Calculated properties

Within BEEF-vdW + harmonic transition-state theory on rescaled rev-vdW-DF2 geometries and vibrations, hydrogen outdiffusion at the ruthenium (10-11) surface (1.5 H atoms/nm², from its most stable site up to 2.15 Å deep to that on the surface, no tunneling) (remark: the same calculation in rev-vdW-DF2 missed its lab check) is found to have a log₁₀ rate constant (s⁻¹) at 200 °C of 7.4, a log₁₀ rate constant (s⁻¹) at 300 °C of 8.4 and a log₁₀ rate constant (s⁻¹) at 400 °C of 9.1.
Within r2SCAN+rVV10 + harmonic transition-state theory on rescaled rev-vdW-DF2 geometries and vibrations, the outward B diffusion step at the RhAl(110) surface terminated by Al and Rh (1.3 B atoms/nm², from its most stable site up to 2.15 Å deep to that on the surface) (remark: not checked against measurements; run without spin, though it may be magnetic) is found to have a log₁₀ rate constant (s⁻¹) at 200 °C of 11.9, a log₁₀ rate constant (s⁻¹) at 300 °C of 12.1 and a log₁₀ rate constant (s⁻¹) at 400 °C of 12.2.
Within RPBE + harmonic transition-state theory on rescaled rev-vdW-DF2 geometries and vibrations, inward diffusion of S at the stepped Rh(211) surface (1.4 S atoms/nm², from its most stable site on the surface to that up to 2.15 Å deep) (remark: not checked against measurements; rough, as the saddle is mainly a motion of other atoms; the saddle leads to a state with a displaced host atom) is found to have a log₁₀ rate constant (s⁻¹) at 200 °C of -15.7, a log₁₀ rate constant (s⁻¹) at 300 °C of -10.8 and a log₁₀ rate constant (s⁻¹) at 400 °C of -7.3.